Calculated properties

Crystal; Space group; Case; Method; Result
NbZrCN; Pmm2; -; r²SCAN; phonon-limited resistivity at 300 K 31 μΩ cm
BaMgPO4F; C2/c; -; PBEsol; "lowest optical phonon at the zone centre (negative if imaginary) 37.88 cm⁻¹; mean electronic relative permittivity 2.877; long-wavelength refractive index (mean over directions) 1.696"
LuScBiTe; P1; -; PET-OMAD-S (machine-learned potential); elastic Debye temperature 182.9 K
CsYSe2; R3m; -; PET-OMat-S (machine-learned potential); lowest optical phonon at the zone centre (negative if imaginary) 52.25 cm⁻¹
MgSnAsSb; R3m; -; TM; formation energy -0.2 eV/atom
Sc2NiAl; Pmm2; -; optB86b-vdW; volume 18 Å³/atom
Ag3InGa2O6; C2/m; -; PBEsol; mean electron effective mass 0.31 m_e
Cu2TlAlSe4; I-4; -; PBEsol; "shear modulus (Hill average) 23.08 GPa; Young's modulus (Hill average) 61.77 GPa; elastic constant C11 82.79 GPa; elastic constant C12 54.35 GPa; elastic constant C13 54.14 GPa; elastic constant C33 81.40 GPa"
InGaAl2N4; P-42m; at p = 5 GPa; HSE06; calculated smallest direct gap 3.301 eV
CuZn2Ga; Pmm2; -; r²SCAN+SOC; "density of states within about 0.2 eV of the Fermi level 0.218 states/eV per atom; mean Fermi velocity 10.21 10⁵ m/s"
Mg6La4CuAg; Fmm2; -; AM05; volume 26 Å³/atom
ScTi2N2; Immm; -; PBEsol; "density of states within about 0.2 eV of the Fermi level 0.533 states/eV per atom; shear modulus (Hill average) 132.1 GPa; Young's modulus (Hill average) 319.0 GPa; Drude plasma energy (mean over directions) 4.020 eV; resistivity times mean free path, ρλ (mean over directions) 12.12 10⁻¹⁶ Ω m²; Poisson's ratio (Hill average) 0.207"